Computed values

BLYP run on Al2Te3 in R3, +4.5% shear strain between [1-100] and [0001] (remark: doubtful) finished: directional harmonic mean hole mass ⟨1/mh*⟩⁻¹ = 0.507 mₑ
r2SCAN run on CaPbZr2O6 in Pmm2 (remark: doubtful) finished: directional harmonic mean hole mass ⟨1/mh*⟩⁻¹ = 2.514 mₑ
PBEsol run on In3GaAl2N6 in P3m1 (remark: doubtful: the gap is so narrow that the bands may be inverted) finished: directional harmonic mean hole mass ⟨1/mh*⟩⁻¹ = 0.275 mₑ
PBE run on KScHf2O6 in P4/mmm (remark: doubtful) finished: directional harmonic mean hole mass ⟨1/mh*⟩⁻¹ = 1.227 mₑ
PBEsol run on LuAlO3 in P63/mmc finished: directional harmonic mean hole mass ⟨1/mh*⟩⁻¹ = 1.169 mₑ
GLLB-SC run on Zn3STe2 in P3m1 finished: directional harmonic mean hole mass ⟨1/mh*⟩⁻¹ = 0.241 mₑ
PBE+D3(BJ) run on CaSnO3 in R-3, at 9 GPa (remark: doubtful) finished: directional harmonic mean hole mass ⟨1/mh*⟩⁻¹ = 2.124 mₑ
PBE run on GeSi2O6 in C222 (remark: doubtful) finished: directional harmonic mean hole mass ⟨1/mh*⟩⁻¹ = 3.203 mₑ
PBE+D3 run on In2GaAlS6 in P-6m2 finished: directional harmonic mean hole mass ⟨1/mh*⟩⁻¹ = 0.822 mₑ
SCAN run on CaBi2SnO6 in R-3, +0.75% biaxial strain in the (0001) plane (remark: doubtful) finished: directional harmonic mean hole mass ⟨1/mh*⟩⁻¹ = 3.734 mₑ
WC run on zinc-blende ZnSe in F-43m, +3.6% biaxial strain in the (001) plane, other dimensions held finished: directional harmonic mean hole mass ⟨1/mh*⟩⁻¹ = 0.201 mₑ, strain energy Es = 22.91 meV per atom, average in-plane normal stress (+ tensile, − compressive) = 4.225 GPa; vs experiment: unstrained ZnSe (zincblende, F-43m): hole mass 0.6 m_e (300 K)
LDA run on Al3PAsSb in Imm2 finished: directional harmonic mean hole mass ⟨1/mh*⟩⁻¹ = 0.240 mₑ, Hill shear modulus = 37.59 GPa, Young's modulus E in the Hill approximation = 96.00 GPa, Poisson's ratio from the Hill-averaged bulk and shear moduli = 0.277, estimated Vickers hardness (empirical correlation) = 5.676 GPa
revPBE+D3(BJ) run on ZnPb3O4 in P4mm, +0.5% uniaxial strain along [100] finished: directional harmonic mean hole mass ⟨1/mh*⟩⁻¹ = 2.375 mₑ, strain energy Es = -0.026 meV per atom, applied uniaxial stress (σ > 0 for tension) = -0.066 GPa
MS2 run on half-Heusler VFeSb finished: directional harmonic mean hole mass ⟨1/mh*⟩⁻¹ = 1.055 mₑ
LDA run on Ge4Se3S in P-1 finished: directional harmonic mean hole mass ⟨1/mh*⟩⁻¹ = 0.309 mₑ, total-energy difference E − E(ordered Pm) = -0.371 meV per atom
r²SCAN+D3(BJ)-ATM+SOC run on Li2ZrTeO6 in R3, -0.8% biaxial strain in the (0001) plane (remark: doubtful) finished: directional harmonic mean hole mass ⟨1/mh*⟩⁻¹ = 2.645 mₑ